{"compound": "Ag16Mg7CdGe8O32", "space_group": "I-4", "system": "(101) surface", "method": "r2SCAN", "surface energy σ [J m-2]": 0.82}
{"compound": "Ag3 Ge1 O4", "space_group": "C2, #5", "system": "(111) facet", "method": "r2SCAN", "surface energy σ [J m-2]": 0.51}
{"compound": "Sr4Ir6O19 (strontium iridium oxide)", "space_group": "I23, #197", "system": "(111) facet", "method": "r2SCAN", "surface energy σ [J m-2]": 1.24}
{"compound": "Ti3IrN (titanium iridium nitride)", "space_group": "Cmcm, #63", "system": "(130) facet", "method": "PBEsol", "surface energy σ [J m-2]": 2.22}
{"compound": "SrY2O4 (strontium yttrium oxide)", "space_group": "Fd-3m, #227", "system": "(100) facet", "method": "r2SCAN+rVV10", "remark": "may be polar", "surface energy σ [J m-2]": 1.65}
{"compound": "VNiB", "space_group": "Pnma", "system": "(101) surface, no spin", "method": "r2SCAN", "surface energy σ [J m-2]": 3.59}
{"compound": "Cd7 Cu16 S8 Se24 Si8 Sn1", "space_group": "Cm, #8", "system": "(110) facet", "method": "r2SCAN", "remark": "may be polar", "surface energy σ [J m-2]": 0.50}
{"compound": "intermetallic ErIrGa", "space_group": "Pnma, #62", "system": "(100) facet", "method": "r2SCAN", "surface energy σ [J m-2]": 1.49}
{"compound": "CuBe4Al", "space_group": "F-43m", "system": "(111) surface", "method": "r2SCAN", "surface energy σ [J m-2]": 1.67}
{"compound": "Ge1 In2 Te1", "space_group": "I-42d, #122", "system": "(101) facet", "method": "r2SCAN+rVV10", "remark": "may be polar", "surface energy σ [J m-2]": 0.68}
{"compound": "Al2Ti5N3 (aluminum titanium nitride)", "space_group": "R-3m, #166", "system": "(10-11) facet", "method": "r2SCAN", "surface energy σ [J m-2]": 2.05}
{"compound": "Ce2FeRu3", "space_group": "R-3m", "system": "(20-25) surface", "method": "r2SCAN+rVV10", "remark": "perhaps lowered by a distortion", "surface energy σ [J m-2]": 1.83}